Computed values

* SnPbS2 (P4/mmm): DFT-PBE density 6.199 g/cm³, mean distance to the nearest neighbour 2.966 Å, mean distance from Pb to its 6 nearest neighbours 2.967 Å, mean distance from Sn to its 6 nearest neighbours 2.967 Å; vs measured: SnPbS2 (teallite, Pnma): density 6.4 g/cm³
* Pb2ZrTiO6 (Pmm2): SevenNet-l3i5 (machine-learned potential) volume 14.5 Å³/atom